Crystal, Space group, System, Functional, Result
NaAg2SbS4, I-42m, -, hybrid DFT (HSE06), calculated band gap E_g 1.84 eV
Sr₂Rh₃IrGa₄, P-4m2, 193Ir Mössbauer parameters, DFT (r2SCAN), iridium isomer shift referenced to metallic iridium 0.01 mm/s
Cu6Zn2Ge, P-1, -, DFT (r2SCAN), CIE 1976 lightness 87; CIELAB red-green coordinate a* 2; color parameter b* 7; C* (CIELAB color) 7
Zn₄GaAl₇, P-3m1, -, DFT (r2SCAN), Drude plasma energy ħΩ_p 9.81 eV; root mean square (RMS) electron velocity on the Fermi surface 13.1 ×10⁵ m/s; ρλ 7.16 ×10⁻¹⁶ Ω m²; minimum plasma frequency 9.66 eV; ħω_p (max) 10.12 eV; ρλ along the most favorable axis 7.06 ×10⁻¹⁶ Ω m²
AgSb(PO4)2, P-3, -, hybrid DFT (HSE06), calculated band gap E_g 4.15 eV
TiPdBi, I4/mmm, -, DFT (r2SCAN), d ln μ/d ln V of the magnetic moment μ -0.09; bulk modulus B 89.6 GPa
Ca₃LaPd₈, R3m, -, DFT (r2SCAN), volume-normalized absorption cross section of a small nanosphere in water (400–700 nm) 18 μm²/μm³; volume-normalized absorption cross section of a small nanosphere in water (700–1350 nm) 4.7 μm²/μm³
Mn₆RhPt, P4/mmm, -, DFT (r2SCAN), distance between nearest manganese atoms 2.70 Å; minimum Mn–Rh interatomic distance 2.70 Å; minimum Mn–Pt interatomic distance 2.72 Å
Mg₄ZrNb₃N₈, R-3m, -, DFT (r2SCAN), density of electronic states at ε_F 0.26 per eV per atom
NiRhZn₆, Fmmm, -, DFT (r2SCAN), Ni 3d projected DOS at the Fermi level (states/eV per Ni atom) 0.50; Rh 4d projected DOS at the Fermi level (states/eV per Rh atom) 0.52; Zn 3d projected DOS at the Fermi level (states/eV per Zn atom) 0.009
Zr₃Rh₂PdZnAl₂, Amm2, -, DFT (r2SCAN), Im ε_inter at ħω = 0.5 eV 79; Im ε_inter at ħω = 0.75 eV 31; Im ε_inter at ħω = 1 eV 31; Im ε_inter at ħω = 1.25 eV 24; Im ε_inter at ħω = 1.5 eV 27; Im ε_inter at ħω = 2 eV 26
AgTi₂S₄, C2/m, -, DFT (r2SCAN), Drude plasma energy ħΩ_p 2.66 eV; root mean square (RMS) electron velocity on the Fermi surface 3.06 ×10⁵ m/s; ρλ 22.5 ×10⁻¹⁶ Ω m²; minimum plasma frequency 1.47 eV; ħω_p (max) 3.14 eV; ρλ along the most favorable axis 16.6 ×10⁻¹⁶ Ω m²